We ran HSE06-D3(BJ)//r2SCAN+rVV10 with a ωB97M-V cluster correction on the reaction GeH3SiH3(g) → GeH3* + SiH3* (dissociative adsorption) at the two atoms of one dimer (bare Si and bare Si) on otherwise H-covered Si(001)-2×1 (2.36 nm² cell) (remark: r2SCAN+rVV10 missed its lab check on barriers; a lower path may exist) and found that its activation energy from the adsorbed state is 1.14 eV, its ΔE‡ relative to separated reactants is 0.52 eV, its backward energy barrier is 3.32 eV and its largest energy rise from any state to any later state along the reaction coordinate is 1.14 eV.

When heavily Te-doped In2O3 (Ia-3) with 3.12% substitution on the In sublattice (9.5×10²⁰ cm⁻³) (neutral impurity under periodic boundary conditions, site surrounded by 6 O, site-symmetry group 3, cell held at the undoped r2SCAN lattice, without spin-orbit coupling) is calculated with r²SCAN (remark: not checked against measurements), the theoretical E_g (undoped host) is 1.647 eV.

We ran a mean-field microkinetic model on r2SCAN+rVV10//rev-vdW-DF2 (worse than guessing on published processes) on thermal ALD of Mo on Mo(111) using bis(ethylbenzene)molybdenum followed by O2 (doses: 10 Pa for 2 s then 100 Pa for 10 s, with 5 s purges, PhEt: ethylbenzene) (remark: this model missed its lab check; the growth of metal is probably false, as such processes give oxides; the precursor already loosens a ligand as it lands; the model has no sink for the precursor's carbon, so any that stays limits growth; saturation is unsure, as dense layers rebuild the surface; no growth of Mo, with solid MoO2 favoured; that may be false, as this functional puts deposition too far uphill; the lack of growth may be false, as a ligand can't leave in the model) and found that its net Mo deposition per ALD cycle at 200 °C is 0.00 atoms/nm².

When a C atom (bonded to 3 H and Al; one of 2 alike) of intact adsorbed AlMe2Cl on AlN(10-10) with coadsorbed OH and H, one on each first-layer Al and N atom, respectively (adsorbed at an areal density of 1.08/nm²) is calculated with PBEsol ΔSCF on r2SCAN+rVV10 geometries (remark: not checked against measurements; the surface is metastable, as it has a lower form), the C 1s core-level shift with respect to C bound to 3 H and Al in gaseous dimethylaluminum chloride is -2.10 eV.

When an ordered monolayer of the sulfonic acid C4H10O3S (R-SO3H → RSO3* + ½ H2, R = butyl) on pristine RuAl(110) is calculated with rev-vdW-DF2 (remark: this kind of calculation missed its lab check; r2SCAN+rVV10's magnetism here may be an artefact), the packing density with the lower energy per molecule (3.19 vs. 3.99) is 3.19 molecules/nm².

When CoSi (space group P213) (B20 structure, uniaxial tension along [111]) is calculated with r²SCAN, the volumetric strain at a tensile strain of 15% is 7.1 %, the volumetric strain at a tensile strain of 17.5% is 8.2 %, the volumetric strain at a tensile strain of 20% is 9.4 %, the volumetric strain at a tensile strain of 22.5% is 10.5 %, the volumetric strain at a tensile strain of 25% is 11.6 % and the volumetric strain at a tensile strain of 27.5% is 12.7 %.

When substitutional C on the O site in ordered Hf0.5Zr0.5O2 (space group Pc) (on the O sublattice with 2 Hf and 2 Zr neighbours, average bond length 2.19 Å, total magnetization 0 μB for q = +2 and 1 μB for q = +1, in a metastable structure at q = +2) is calculated with r²SCAN (remark: one charge is never the lowest (negative U); this method missed its lab check), the charge-state transition level (1+/2+) referenced to the VBM is 1.94 eV and the charge-state transition level (1+/2+) under the CBM is 2.52 eV.

We ran r²SCAN on Sb-doped InGaZnO4 (R3m, 25% of Zn sites substituted, 3.1×10²¹ cm⁻³) (layer-segregated Ga–Zn crystal, periodic neutral dopants, host r2SCAN lattice, Wyckoff site symmetry 1, SOC off) (remark: the same calculation in HSE06 missed its lab check; the host is distorted throughout the cell; another form is close in energy, and other methods may prefer it) and found that its Burstein–Moss shift of the undoped host at the same electron concentration in the rigid-band approximation is 1.984 eV, its m*_opt (undoped host, rigid bands, same electron concentration) is 0.659 m₀ and its unscreened plasma frequency ħω_p (rigid-band model of the undoped host, same electron density) is 2.53 eV.

We ran HSE06 on r2SCAN+rVV10 geometries on Ti-substituted HfO2 with the tetragonal P42/nmc structure and an Ti cation fraction of 6.25% (-2% biaxial strain relative to the polar phase's (111) plane, lowest-energy orientation for this phase, one Hf30Ti2O64 SQS cell) (remark: not checked against measurements; the tetragonal cell is distorted, and is tetragonal only on average) and found that its HOMO offset relative to the polar Pca2_1 film, with levels aligned at the anions is -0.10 eV and its anion-aligned conduction band edge, with the polar Pca21 film's conduction band edge as zero is 0.18 eV.

When the aqueous oxidation of the Si-Ge bond of Si(OH)3-GeH3 (a cluster model of SiGe) by H2O2 with HF (3 further explicit waters, etchant at 1 mol/L, its parts already together, an alternative to the lowest path found, multistep oxidation) is calculated with PBE0-D3(BJ)/SMD//B3LYP-D4 (remark: this method missed its lab check; ωB97M-V's barriers for Ge and SiGe are far above those from measured etch rates), the free energy of activation ΔG_act (25 °C, max. rise from reactants or any prior minimum) is 89.0 kJ mol⁻¹.

We ran r2SCAN+rVV10 on hydroxylated m-ZrO2 (001) surface, bridging OH density 7.5 nm⁻², following replacement of 0.9 OH nm⁻² by F (1.07 nm² supercell) and found that its average Bader charge, before surface modification, on surface Zr atoms that receive 1 added F is 2.67 e, its average Bader charge on surface Zr atoms with 1 added F, after surface modification is 2.68 e, its ⟨d(Zr–O)⟩ of the intact back bonds before modification for surface Zr bonded to 1 of the added F atoms is 2.139 angstrom and its final mean length of surviving Zr–O back bonds at surface Zr coordinated by 1 added F is 2.132 angstrom.

We ran PBEsol on r2SCAN+rVV10 geometries on a ferroelectric o-phase (Pca21) Hf0.5Zr0.5O2 (001) layer between two grounded W (110) contacts (8 cation layers thick, ordered alloy, bcc W strained to match the film, abrupt interfaces, single domain, polarization relative to cubic fluorite, 1/2 extra H per outermost cation at the top interface, P pointing away from that interface) (remark: not checked against measurements) and found that its out-of-plane electric field in the film (negative when opposite to the polarization) is 1.4 MV/cm.

We ran ωB97M-V/SMD//B3LYP-D4 on aqueous acid attack by H3O⁺ on cluster-modeled ZrO2 (Zr(OH)3-OZr(OH)3) with hydrolytic Zr-O bond rupture (1 extra explicit H2O, 1 M etchant, hydrolysis) (remark: this method missed its lab check; the change with temperature is unreliable; a structure keeps a stray imaginary mode; the metal has fewer neighbors than in many solids, so may react far more easily than its film; the metal may hold too few waters; with so few waters the barrier may be far off; ωB97M-V's barriers on metals are below measured ones; forms with a further bridge, which can be much lower, were left out) and found that its free energy of activation ΔG_act (80 °C, max. rise from reactants or any prior minimum) is 55.7 kJ mol⁻¹, its log10 of the Eyring rate constant per bond (s⁻¹) at 80 °C and 1 M etchant is 4.6, its free energy of activation ΔG_act (160 °C, max. rise from reactants or any prior minimum) is 57.4 kJ mol⁻¹ and its log10 of the Eyring rate constant per bond (s⁻¹) at 160 °C and 1 M etchant is 6.0.

We ran r2SCAN on HSE06 geometries on a complex of substitutional Mg on the Hf site and substitutional Si on the Hf site in polar orthorhombic HfO2 (space group Pca21) (charge -3, spin 1/2, about C1 symmetry, nucleus: Mg with 6 O at 2.11 to 2.27 Å, part of the defect, 3.19 Å from the atom with the most spin) (remark: the electron may be partly the host's own; the isotropic part lacks core polarization) and found that its isotropic hyperfine constant a(²⁵Mg) is -1.50 MHz and its anisotropic ²⁵Mg hyperfine coupling constant b (A∥ = a + 2b) is -0.17 MHz.

When the reaction Al(CH3)3* → Al(CH3)2* + CH3* on Al/Ir-terminated IrAl(110) precovered with 2.9 PF3 per nm² (1.02 nm² cell) is calculated with rev-vdW-DF2 (remark: this method missed its lab check on clean surfaces' barriers; no saddle, as the path falls straight to the products), the top of the proposed energy profile, with the gas-phase reactant as the zero of energy is -1.29 eV.

We ran ωB97M-V/SMD//B3LYP-D4 on Si–N bond cleavage by aqueous OH⁻ in the silicon nitride cluster model SiF3-N(SiH3)2 (plus 6 explicit H2O, etchant conc. 1 M, proceeding associatively) (remark: this method missed its lab check; no saddle was found, so a constrained structure stands in for it) and found that its ΔG‡(TS1) relative to separated reactants (Si–O formation + 2 H transfers, 25 °C) is 32.4 kJ mol⁻¹.

We ran CCSD(T)//ωB97X-D3(BJ) on the gas-phase dissociative ionization e⁻ + BMe3(OMe2) → BMe2(OMe2)⁺ + CH3 + 2 e⁻ (remark: not checked against measurements) and found that its thermochemical onset at 0 K is 8.42 eV.

When an In atom (with a share of the trapped electrons; neighbours O at 2.03, 2.17 and 2.18 Å; nearest metal In at 3.10 Å; 1.5 Å from the defect) at an O vacancy (charge 0; the missing O was bonded to 4 In; nearest metals In at 1.5 Å, In at 2.2 Å, In at 2.2 Å, In at 2.5 Å and In at 3.7 Å) in a-InGaO (In:Ga = 3:1) is calculated with r²SCAN (remark: such values missed their lab check, which had only other elements; a learned potential made the glass), the quadrupole coupling constant C_Q of ¹¹⁵In is -222 MHz and the electric field gradient asymmetry parameter is 0.39.

When substitutional Co on the Sn site in rutile SnO2 (space group P42/mnm) (charge -1, spin 2, about D2h symmetry, nucleus: O with 1 Co at 2.01 Å and 2 Sn at 2.05 Å, 2.01 Å from the atom with the most spin, mean of 2 alike) is calculated with HSE, the ¹⁷O A-tensor eigenvalue of smallest magnitude is -13.6 MHz, the intermediate-magnitude principal value of the ¹⁷O hyperfine tensor is -16.4 MHz, the ¹⁷O principal hyperfine coupling constant (largest in magnitude) is -25.0 MHz and the core-polarization contribution to the ¹⁷O isotropic hyperfine coupling constant is 3.99 MHz.

When the band of the torsion of OH bonded to Sn (one mode per cell) at the reacting site before the step Sn-O-H* + HfCl4 → Sn-O-HfCl3* + HCl (earlier: SnCl4 binds at O-H and loses Cl as HCl, then H2O replaces the grafted group's Cl with OH, releasing HCl (three times)) on α-cristobalite SiO2(101) with 4.9 single silanols per nm² (1.6 nm² cell) is calculated with rev-vdW-DF2 (remark: such values missed their lab check in r2SCAN+rVV10; less sure, as it couples to atoms that were held), the harmonic frequency is 384 cm⁻¹.

We ran DD-PBE0 on HSE06 geometries on a complex of substitutional Be on the Ga site and a vacant O site in β-Ga2O3 (charge 0, spin 1/2, on the Ga site with 4 O at a mean 1.84 Å and the O site with 3 Ga at a mean 1.91 Å, about Cs symmetry, nucleus: Ga with 6 O at 1.93 to 2.12 Å, 3.08 Å from the atom with the most spin, mean of 2 alike) (remark: this charge is never the stable one; the isotropic part lacks core polarization) and found that its Fermi contact term for ⁶⁹Ga is 42.0 MHz and its b(⁶⁹Ga) (axial hf term, A∥ = a + 2b) is 0.70 MHz.

We ran harmonic transition-state theory on RPBE//rev-vdW-DF2 on the reaction cyclo[C(CH3)(O)CHCHCHCH]* + O* → cyclo[C(CH3)(O)CHCCHCH]* + OH* on Rh(100) and found that its log10 of the forward rate coefficient in s⁻¹ per surface site at 200 °C, for unit coverages of the reactants is -2.2, its log10 of the forward rate coefficient in s⁻¹ per surface site at 300 °C, for unit coverages of the reactants is 0.4, its log10 of the forward rate coefficient in s⁻¹ per surface site at 400 °C, for unit coverages of the reactants is 2.2 and its base-10 logarithm of the per-site reverse rate constant in s⁻¹ at 300 °C and unit coverages is 3.8.

When a Ga atom (bonded to 4 O; 3.75 Å from the defect) at an O vacancy holding one H (charge +1; as H on metal; the missing O was bonded to 2 In and 1 Ga; nearest metals In at 2.1 Å, In at 2.3 Å, Ga at 2.7 Å, Zn at 3.0 Å and Ga at 3.2 Å) in amorphous oxide with a metal composition of In:Ga:Zn = 2:1:3 is calculated with LAK on r2SCAN geometries (remark: such values missed their lab check; a learned potential made the glass; includes a lasting rearrangement of the glass), the C_Q(⁷¹Ga) is 13.7 MHz.

When the etch step (*Ge)SiCl3 + H(g) → *Ge• + SiHCl3(g) (H• breaking the last Si-Ge back bond, from the Si side) on Ge(111) whose top-layer Ge atoms each carry one H (1.25 nm² supercell) is calculated with RPBE//r2SCAN+rVV10 (remark: not checked against measurements), the overall reaction energy, separated reactants to separated products is -1.77 eV, the energy of the adsorbed products relative to the separated reactants, before desorption is -1.48 eV and the E_des of the gaseous product is -0.30 eV.

We ran r2SCAN ΔSCF on HSE06 geometries on an Al atom (bonded to 1 H at 1.64 Å and 3 O at 1.74 to 1.78 Å; bonded to the added H; 0.2 Å into the amorphous Al2O3 from the interface) at an O vacancy with added H (charge -1; 0.3 Å into the amorphous HfO2 from the interface) in a stack of amorphous HfO2 on amorphous Al2O3 (remark: atoms' shifts narrowly missed their lab check; one small model of the interface; includes a wider rearrangement of the stack; the frozen core made Al's shifts 12% off in test molecules) and found that its Al 2p core-level shift relative to the same atom in the defect-free structure is 0.04 eV.

When a surface N atom (bonded to 2 Si, and to Ru of the adsorbate; 0.2 Å below the adsorbate-free surface's top heavy atom) beside intact adsorbed Ru(EtCp)2 on bare β-Si3N4(0001) (coverage 0.67 per nm²) is calculated with HSE06 ΔSCF on r2SCAN+rVV10 geometries (remark: its lab check passed, but had no case like this; the surface is metastable, as it has a lower form; partly dissociated, with a bond stretched by over 18%), the N 1s core-level binding energy (CLBE, from the surface's pre-adsorption vacuum level, aligned to one measured peak) is 402.71 eV and the N 1s binding energy shift relative to the substrate peak is 0.05 eV.

When Si_Al near the a-Al2O3/a-InGaZn4O7 interface (0.5 Å into the amorphous Al2O3 from interface 1, at a site bonded to 5 O, Fermi level at the VBM of amorphous InGaZn4O7, against Si and fcc Al) is calculated with HSE (remark: one site in one model; a hybrid's energy for a metal is a doubtful reference; not checked against measurements), the formation energy (q = +1) is -1.43 eV.

We ran G0W0@ωB97X-D3(BJ)//ωB97X-D3(BJ) on gaseous TeF5 (name: tellurium pentafluoride) (remark: not checked against measurements) and found that its ionisation energy of occupied level 13, counted from the highest, degenerate levels grouped is 37.8 eV and its ionisation energy of occupied level 14, counted from the highest, degenerate levels grouped is 39.2 eV.

We ran r²SCAN on He trapped at a vacancy of Si in CoSi2 (space group Fm-3m) (He next to 7 Si and 6 Co) (remark: rough, from a coarse k-mesh) and found that its relaxation volume ΔV_rel is -0.6 Å^3.

We ran r2SCAN+rVV10 on the band of the rock of CH3 bonded to N (the highest in wavenumber of 3 such; one mode per cell) at the reacting site before the step SiMe3* → SiMe2* + Me* (earlier: SiMe3(NMe2) dissociates at its bond to NMe2) on uncovered (0001) face of ruthenium (1.0 nm² surface cell) (remark: not checked against measurements) and found that its integrated IR absorption intensity per cell, polarised along the surface normal is 2.2 km/mol.

We ran r²SCAN on substitutional Sc on the Mg site in normal spinel Al2MgO4 and found that its QTAIM charge of the Sc atom with the defect in the +1 charge state is 2.08 e.

We ran a collision-limit estimate on ωB97M-V//PBE0-D3(BJ) on the gas-phase reaction Hf(vinyl)(OMe)3 → Hf(OMe)3 + vinyl (remark: not checked against measurements) and found that its upper limit of log10 k∞ (k∞ in s⁻¹) at 200 °C is -20.2, its upper limit of log10 k∞ (k∞ in s⁻¹) at 300 °C is -13.3 and its upper limit of log10 k∞ (k∞ in s⁻¹) at 400 °C is -8.4.